Computed values

r2SCAN meta-GGA predicts that rhombohedral O3SbV in R-3 has an energy of formation of -2.04 eV per atom.
r2SCAN meta-GGA gives MgAl2GeO6 in P-1 an energy of formation of -2.78 eV per atom.
r2SCAN meta-GGA predicts that triclinic CaFe2LaO6 in P-1 has an energy of formation of -2.53 eV per atom.
r2SCAN+U predicts that monoclinic Ca2CdO6W in P2_1/c has an energy of formation of -2.63 eV per atom.